bare TaN(100) (cubic, distorted), reaction Ru(dmbd)(CO)3 → RuC9H10O3* (in which its C bonds to the surface's N; Ru(dmbd)(CO)3 = tricarbonyl(2,3-dimethylbutadiene)ruthenium), slab cell with a surface area of 1.54 nm² by r²SCAN+rVV10 (remark: a structure isn't fully relaxed; the ideal slab's distortion is peculiar to this cell) → length of the new C-N bond in the product 1.42 Å